* monoclinic Pt2Pd2GeSi3 in Pm, +3% uniaxial strain along [001], other dimensions held: r2SCAN theoretical electronic band gap 0.00 eV